[HISS] oxygen vacancy after H addition in the near-interface region of Al₂O₃ (amorphous) on In₂O₃(001) (bixbyite), 2.4 Å into the bixbyite In2O3 from interface 1 (remark: one site in one model; shallow levels aren't counted; the passivant doesn't stay bonded at the defect; its depth differs with its charge): stable charge with the Fermi level at the VBM of bixbyite In2O3 = 3 e, stable charge with the Fermi level at the CBM of bixbyite In2O3 = 1 e